Calculated properties

HSE06-D3(BJ)//r²SCAN+rVV10 gives the reaction C5H7O2* + H2O → Hacac + OH* at a full inhibitor layer of acetylacetone (enol) (bound by Hacac + OH* → C5H7O2* + H2O; 3.3 per nm²) on amorphous HfO2 with 6.7 OH per nm² (1.19 nm² cell) (remark: r2SCAN+rVV10 missed its lab check on layers' densities and losses; a lower path may exist; one patch of a glass that a learned potential made; the saddle may be that of another motion) an activation barrier (from the adsorbed state) of 2.02 eV and a transition-state energy (relative to the separated reactants) of 1.22 eV.
r²SCAN+rVV10 gives the reaction [C2H6N]* + Ru(EtCp)(NC4H4) → EtCp* + [C2H6N]Ru(NC4H4) (Ru(EtCp)(NC4H4) = (ethylcyclopentadienyl)(pyrrolyl)ruthenium) at a full inhibitor layer of bis(dimethylamino)dimethylsilane (bound by SiMe2(NMe2)2 → SiC4H12N* + C2H6N*; 1.1 per nm²) on clean (100)-oriented TiN surface (1.78 nm² cell) (remark: not checked against measurements; from a constrained structure, not a true saddle; its electronic state is in doubt) an activation barrier (from the adsorbed state) of 3.81 eV.
r²SCAN+rVV10 gives the reaction F* + Hf(MeCp)2Me(OMe) → Me* + Hf(MeCp)2F(OMe) (Hf(MeCp)2Me(OMe) = methoxo(methyl)bis(methylcyclopentadienyl)hafnium) on a-Al$_2$O$_3$ with 7.2 F/nm² (2.22 nm² cell) (remark: this method missed its lab check on barriers; a lower path may exist; an unconfirmed saddle; one patch of a glass that a learned potential made; the slab has a lower form) an activation barrier (from the adsorbed state) of 1.57 eV and a transition-state energy (relative to the separated reactants) of -0.65 eV.
optB88-vdW//r²SCAN+rVV10 predicts that the reaction Si-H* + MoCl5 → Si-MoCl4* + HCl on β-Si$_3$N$_4$(0001) slab with coverages of 6.0 nm⁻² for Si-H and 6.0 nm⁻² for NH (1.50 nm² cell) (remark: r2SCAN+rVV10 missed its lab check on barriers; an approximate top, which may be no true saddle; includes a rearrangement of the surface; the adsorbed molecule has a nearly broken bond) has an activation barrier (from the adsorbed state) of 1.04 eV.
optB88-vdW//r²SCAN+rVV10 predicts that the reaction Mo(PhEt)(PhEt·H)* + H2 → MoH(PhEt)* + PhEt·H2 on methylated amorphous SiO2 (a model of SiOCH), with 2.8 Si-CH3 and 1.4 OH per nm², carrying the product of O-H* + Mo(PhEt)2 → O-Mo(PhEt)(PhEt·H)* (1.45 nm² cell) (remark: not checked against measurements; a lower path may exist; one patch of a glass that a learned potential made; the precursor's own reaction is doubtful; the slab may have a lower form) has an activation barrier (from the adsorbed state) of 0.98 eV and a transition-state energy (relative to the separated reactants) of 0.88 eV.
ωB97M-V//r²SCAN+rVV10 predicts that the reaction Mo(CO)6 → MoC6O6(NH2)* (in which the surface's Si-N bond parts, with what it took from the surface in brackets) on silicon (100)-(2×1) surface in which every dimer carries one NH$_2$ group and one hydrogen atom (NH$_2$ always on the same side of the row) (1.18 nm² cell) (remark: r2SCAN+rVV10 missed its lab check on barriers) has an activation barrier (from the adsorbed state) of 1.51 eV and a transition-state energy (relative to the separated reactants) of 0.93 eV.
r²SCAN+rVV10 predicts that the reaction Ru(tmm)(CO)3 → Ru(tmm)(CO)2* + CO (Ru(tmm)(CO)3 = tricarbonyl(trimethylenemethane)ruthenium) on Si$_{0.5}$Ge$_{0.5}$(100) surface with each dimer's Si bearing OH and its Ge bearing H, on alternate sides of the dimer row (1.22 nm² cell) (remark: this method missed its lab check on barriers; one random arrangement of the alloy) has an activation barrier (from the adsorbed state) of 1.69 eV and a transition-state energy (relative to the separated reactants) of 1.06 eV.
RPBE//r²SCAN+rVV10 gives the reaction O-H* + Mo(NtBu)2(NMe2)2 → O-Mo(NtBu)(NHtBu)(NMe2)2* (Mo(NtBu)2(NMe2)2 = bis(tert-butylimido)bis(dimethylamido)molybdenum) on disordered RuO2 layer on Ru(0001), with 3.8 OH per nm² (a model of ruthenium's native oxide) (1.57 nm² cell) (remark: r2SCAN+rVV10 missed its lab check on barriers; a structure isn't fully relaxed; includes a change of the surface's moments; its electronic state is in doubt; one patch of a glass that a learned potential made) an activation barrier (from the adsorbed state) of 0.53 eV.
rev-vdW-DF2//r²SCAN+rVV10 gives the reaction C5H7O2* + H2O → Hacac + OH* at a full inhibitor layer of acetylacetone (enol) (bound by Hacac → C5H7O2* + H*; 2.6 per nm²) on clean (001) surface of C54-TiSi$_2$ (1.57 nm² cell) (remark: r2SCAN+rVV10 missed its lab check on layers' densities and losses; includes a rearrangement of the surface; the slab has a lower form) an activation barrier (from the adsorbed state) of 0.55 eV.
r²SCAN+rVV10 predicts that the reaction C8H17S* → C8H17* + S* at a full inhibitor layer of 1-octanethiol (bound by OctSH → C8H17S* + ½ H2; 5.7 per nm²) on clean ruthenium (0001) surface (1.57 nm² cell) (remark: this method missed its lab check on layers' densities and losses) has an activation barrier of 0.79 eV.
ωB97M-V//r²SCAN+rVV10 gives the reaction Mo(MeCp)(CO)(NO)* + H2 → Mo(MeCp)(CO)(NO)(H2) (which leaves the surface) on AlN(0001), with NH2 on three in four of the top Al atoms and NH3 on the rest, carrying the product of Mo(MeCp)(CO)2(NO) → Mo(MeCp)(CO)(NO)* + CO (1.00 nm² cell) (remark: not checked against measurements; the polar slab has an unscreened field) an activation barrier (from the adsorbed state) of 0.89 eV, a transition-state energy (relative to the separated reactants) of 0.76 eV, a reaction energy (from the separated reactants to the adsorbed products) of 0.00 eV, a reaction energy (from the separated reactants to the separated products) of 0.67 eV and a desorption energy of the gaseous product of 0.67 eV.
RPBE//r²SCAN+rVV10 predicts that the reaction HfCp2Cl2 → Hf(C5H5)Cl2* + C5H5* (HfCp2Cl2 = dichlorobis(cyclopentadienyl)hafnium) on bare TaN(100) (cubic, distorted) (1.54 nm² cell) (remark: r2SCAN+rVV10 missed its lab check on barriers; a higher saddle may lie on the way; a structure isn't fully relaxed; its electronic state is in doubt; the ideal slab's distortion is peculiar to this cell; the saddle covers only part of the step) has an activation barrier (from the adsorbed state) of 0.40 eV and a transition-state energy (relative to the separated reactants) of 0.33 eV.
optB88-vdW//r²SCAN+rVV10 gives the reaction MoOCl4 → MoOCl3* + Cl* on Ge(100)-(2×1):H with one H per dimer atom (1.28 nm² cell) (remark: r2SCAN+rVV10 missed its lab check on barriers; an electron probably moves on adsorption; the saddle may be that of another motion) an activation barrier (from the adsorbed state) of 0.86 eV.